hydrogenated amorphous silicon carbonitride (SiCN:H) with 21% H | r2SCAN on r2SCAN+rVV10 cells (remark: the glass is a bond-switching model) | calculated HOMO–LUMO gap including tail states 3.16 eV